Cl4 S1 Sr3 (space group P63mc, #186)
functional: HSE06 hybrid DFT
calculated smallest direct gap: 5.26 eV

MnFeO3 (space group P-1)
functional: r2SCAN+U+rVV10
site magnetic moment (max.): 3.87 Bohr magnetons
magnetisation μ0M: 0.23 T
E(lowest non-FM order) − E(FM): -153 meV per magnetic atom

delafossite AgScO2 (space group R-3m, #166)
functional: HSE06 hybrid DFT
calculated smallest direct gap: 4.16 eV

hafnium zirconium cobalt antimonide Hf3Zr2CoSb3 (space group P63/mcm, #193)
functional: r2SCAN+rVV10
ΔHf: -0.64 eV/atom

zirconium gallium germanide Zr5Ga3Ge (space group P63/mcm, #193)
functional: DFT (PBEsol)
V/N: 18.9 A^3/atom

CsBaCo2O5 (space group Cm)
functional: r2SCAN+U
V/N: 16.9 A^3/atom

monoclinic GaAlO3 (space group C2/m)
functional: r2SCAN meta-GGA
calculated density: 4.89 g/cm^3
energy above the convex hull of competing phases: 2 meV/atom
cohesion energy: 5.69 eV/atom

YScCl3 (space group C2/m)
functional: HSE06 hybrid DFT
calculated band gap Eg: 1.02 eV